First-principles data

1. magnesium telluride (MgTe) (P42/mnm), (100) face, film thickness 7.8 Å: PET-OMat-S+D3(BJ) (machine-learned potential) surface energy 0.16 J/m2
2. Hf5Te4 (I4/m), substitutional Ag on the Hf site (13-fold site), substitution level 1/15: PBEsol density of states within about 0.4 eV of the Fermi level 0.587 states/eV per atom